Calculated properties

Fm-3m TmN(100) on Pna21 CdP2(100) by r²SCAN+rVV10 → interface separation energy 0.834 J/m², shortest distance across the interface 2.29 Å, interface dipole -1.12 eV
Ga₂Te₅ (121) (I4/m) with a RbAu (100) (Pm3̄m) overlayer, coincidence cell 2 by r²SCAN+rVV10 → interface separation energy 0.938 J/m², shortest distance across the interface 2.45 Å
Ta₂O₅ (110) (C2/c) with a TaAs₂ (100) (C2/m) overlayer, coincidence cell 2 by r²SCAN+rVV10 (remark: this method failed a lab check: work of separation) → interface separation energy 0.981 J/m²
Cu (100) (Fm3̄m) with a NbP (103) (I4₁md) overlayer, coincidence cell 3 by r²SCAN+rVV10 → interface separation energy 2.81 J/m², shortest distance across the interface 2.21 Å, work function difference (NbP minus Cu) 0.426 eV
PtIn₂ (111) (Fm3̄m) with a Pt (110) (Fm3̄m) overlayer by r²SCAN+rVV10 → interface separation energy 3.48 J/m², shortest distance across the interface 2.60 Å, work function difference (Pt minus PtIn₂) 1.16 eV
Co(0001) on HfO2(100) (polar orthorhombic hafnia structure) by r²SCAN+rVV10 (remark: this method failed a lab check: a work of adhesion's change between two substrates) → work of interfacial separation per unit area 1.40 J/m², work of adhesion (lesser of the work of separation and twice the metal surface energy) 1.40 J/m², wetting angle 117 deg
I-4 ZnAl2Se4(001) on I4/mmm K2HgO2(001), fit 2 by r²SCAN+rVV10 → interface separation energy 0.704 J/m², shortest distance across the interface 1.70 Å, interface dipole 3.97 eV
Pm-3m ZrIr3(100) on Fm-3m Cu(100), fit 2 by r²SCAN+rVV10 → interface separation energy 3.43 J/m², shortest distance across the interface 2.41 Å, work function difference (ZrIr₃ minus Cu) 0.531 eV
CaBr₂ (100) (Pnnm) with a SrMg₂Bi₂ (0001) (P3̄m1) overlayer, coincidence cell 2 by r²SCAN+rVV10 → interface separation energy 0.406 J/m², shortest distance across the interface 2.58 Å, interface dipole -1.57 eV
TiC (100) (Fm3̄m) with a Mo₃Ga (100) (Pm3̄n) overlayer by r²SCAN+rVV10 → interface separation energy 2.95 J/m², shortest distance across the interface 1.99 Å, work function difference (Mo₃Ga minus TiC) -0.490 eV
Pd (001)/BaO (001) by r²SCAN+rVV10 (remark: this method failed a lab check: a work of adhesion's change between two substrates) → work of interfacial separation per unit area 1.26 J/m², work of adhesion (lesser of the work of separation and twice the metal surface energy) 1.26 J/m², wetting angle 114 deg
TaB₂ (0001) (P6/mmm) with a Nb₄AlC₃ (0001) (P6₃/mmc) overlayer by r²SCAN+rVV10 → interface separation energy 5.93 J/m², shortest distance across the interface 3.02 Å, work function difference (Nb₄AlC₃ minus TaB₂) -0.286 eV
P21/m HfTe3(001) on Pnma GdScO3(001) by r²SCAN+rVV10 (remark: this method failed a lab check: work of separation) → interface separation energy 0.490 J/m²
TiN (100) (Fm3̄m) with a FeNi (101) (P4/mmm) overlayer by r²SCAN+rVV10 → interface separation energy 2.47 J/m², shortest distance across the interface 2.02 Å, work function difference (FeNi minus TiN) 2.16 eV
Cmcm Sr2Ta2O7(010) on F-43m GaN(110) by r²SCAN+rVV10 → interface separation energy 0.824 J/m², shortest distance across the interface 2.00 Å, interface dipole -1.36 eV
RuAl (100) (Pm3̄m) with a NbRu (101) (P4/mmm) overlayer by r²SCAN+rVV10 → interface separation energy 5.69 J/m², shortest distance across the interface 2.47 Å, work function difference (NbRu minus RuAl) 0.136 eV
CsF (100) (Fm3̄m) with a Ba₃In₂O₆ (001) (I4/mmm) overlayer by r²SCAN+rVV10 → interface separation energy 0.824 J/m², shortest distance across the interface 2.71 Å, interface dipole 1.01 eV
Pd (111)/LaAlO₃ (112̄0) by r²SCAN+rVV10 (remark: this method failed a lab check: a work of adhesion's change between two substrates) → work of interfacial separation per unit area 1.37 J/m², work of adhesion (lesser of the work of separation and twice the metal surface energy) 1.37 J/m², wetting angle 106 deg
SrTiO₃ (100) (Pm3̄m) with a NbB₂ (0001) (P6/mmm) overlayer by r²SCAN+rVV10 (remark: this method failed a lab check: work of separation) → interface separation energy 2.95 J/m²
SrO₂ (001) (I4/mmm) with a Ni₃Sn₄ (100) (C2/m) overlayer by r²SCAN+rVV10 (remark: this method failed a lab check: work of separation) → interface separation energy 2.03 J/m²
KZnF₃ (100) (Pm3̄m) with a Nb₂AlC (0001) (P6₃/mmc) overlayer by r²SCAN+rVV10 (remark: this method failed a lab check: work of separation) → interface separation energy 2.04 J/m²
Co₂FeAl (111) (Fm3̄m) with a MnIr (110) (P4/mmm) overlayer by r²SCAN+rVV10 → interface separation energy 4.24 J/m², shortest distance across the interface 2.26 Å, work function difference (MnIr minus Co₂FeAl) 0.857 eV
Fm-3m TaN(100) on Fm-3m ScAs(100) by r²SCAN+rVV10 → interface separation energy 1.36 J/m², shortest distance across the interface 2.29 Å, work function difference (TaN minus ScAs) -1.28 eV
TiRe (110) (Pm3̄m) with a RuAl (110) (Pm3̄m) overlayer by r²SCAN+rVV10 → interface separation energy 6.00 J/m², shortest distance across the interface 2.59 Å, work function difference (RuAl minus TiRe) -0.0114 eV
AgGaS₂ (101) (I4̄2d) with a Mg₃NF₃ (100) (Pm3̄m) overlayer by r²SCAN+rVV10 → interface separation energy 0.657 J/m², shortest distance across the interface 1.95 Å, interface dipole -1.36 eV
InVO₄ (010) (Cmcm) with a Ca (111) (Fm3̄m) overlayer, coincidence cell 2 by r²SCAN+rVV10 (remark: this method failed a lab check: work of separation) → interface separation energy 3.80 J/m²
FePt (100) (P4/mmm) with an YGa₂ (112̄0) (P6/mmm) overlayer by r²SCAN+rVV10 → interface separation energy 3.92 J/m², shortest distance across the interface 2.41 Å, work function difference (YGa₂ minus FePt) -0.336 eV
Sc₂S₃ (001) (Fddd) with a TaRuSb (110) (F4̄3m) overlayer by r²SCAN+rVV10 → interface separation energy 1.13 J/m², shortest distance across the interface 2.46 Å, interface dipole 0.0429 eV
Cr (110)/Al-terminated V₂AlC (0001) by r²SCAN+rVV10 → work of interfacial separation per unit area 3.95 J/m², work of adhesion (lesser of the work of separation and twice the metal surface energy) 3.95 J/m², wetting angle 74.9 deg, equilibrium interfacial distance d_0 2.28 Å
AlInN₂ (110) (Pmc2₁) [wurtzite (10-10)] with a SrO (100) (Fm3̄m) overlayer, coincidence cell 2 by r²SCAN+rVV10 → interface separation energy 1.27 J/m², shortest distance across the interface 1.82 Å, interface dipole -2.43 eV
AlGaAs₂ (001) (P4̄m2) [zincblende (100)] with a Co₂MnGe (100) (Fm3̄m) overlayer, coincidence cell 3 by r²SCAN+rVV10 (remark: this method failed a lab check: work of separation) → interface separation energy 2.25 J/m²
HfO₂ (100) (P4₂/nmc) with a PbSe (110) (Fm3̄m) overlayer by r²SCAN+rVV10 → interface separation energy 0.811 J/m², shortest distance across the interface 2.34 Å, interface dipole 0.522 eV